Crystal  Space group  Method  Remark  Bulk modulus [GPa]
CaCs2Se2  Ibam, no. 72  PBEsol  -  18
ordered CaSe0.25Te0.75  Cmmm, no. 65  MACE-MPA-0 (machine-learned potential)  -  38
Ga2Te3Se2  C2/m, no. 12  r²SCAN+D3(BJ)  -  20
BaAuSn  P-6m2  PBEsol  -  42
Sn4Pt4Pd3Ni  Cm, no. 8  PET-OMat-S (machine-learned potential)  -  127
Zr3Se4  C2/m  PET-MAD-S 1.6 (machine-learned potential)  -  76
Au9MnTaHf  I4/mmm, no. 139  PET-OMat-S (machine-learned potential)  -  134
HgCd2SeTe2  I-4m2, no. 119  r2SCAN  -  44
PdPt2Ca2Sr2  R3m, no. 160  r2SCAN  -  50
Ru4Zr3Sc  R-3m, no. 166  PBEsol  -  190
Co4Fe  P-3m1, no. 164  PET-OMat-S (machine-learned potential)  -  55
Mg4Mn3CdS4Te4  Cm  SevenNet-0 (machine-learned potential)  -  44
Ta4TiVO12  Cm  MACE-MPA-0 (machine-learned potential)  -  185
CdHgOSe  Pca21  MACE-MPA-0 (machine-learned potential)  -  63
Cu2CaSr3Sb2  P-4m2, no. 115  SevenNet-l3i5+D3(BJ) (machine-learned potential)  -  42
ZnCdMgTe3  C2, no. 5  PBEsol  -  42
Ga2Zn2YSr  P-3m1, no. 164  MACE-MPA-0 (machine-learned potential)  -  49
chalcopyrite MgSiAs2  I-42d  PET-OMAD-S (machine-learned potential)  -  60
AlAgMg6  I4/mmm, no. 139  PBEsol  -  45
Ir12Fe2CrTa  Pmm2, no. 25  PET-OMat-S (machine-learned potential)  not the ground state  262
NbV4W5  P4/mmm  SevenNet-0 (machine-learned potential)  -  229
SnMg2GeN4  Pc, no. 7  MACE-MPA-0 (machine-learned potential)  -  130
CdMgSSe  P4/mmm, no. 123  PBEsol  -  75
Pt3Ni2Sc  Cmmm, no. 65  MACE-MPA-0 (machine-learned potential)  -  175
LiNa4SbO5  Cm, no. 8  MACE-MPA-0 (machine-learned potential)  -  56
Ba2AuP  I4/mmm  PBEsol  -  44
Nb2CSi  P63/mmc, no. 194  PET-OMAD-S (machine-learned potential)  -  198
CaNiCN  P4/nmm  MACE-MPA-0 (machine-learned potential)  -  128
YLaNa2Te2S2  P2/m, no. 10  PBEsol  -  34
Pd3RhNi  Cm  SevenNet-l3i5 (machine-learned potential)  -  201
AlSc2Ag3O6  C2/m, no. 12  PBEsol  -  146
PdCoFeMn  P4mm, no. 99  PBEsol  -  192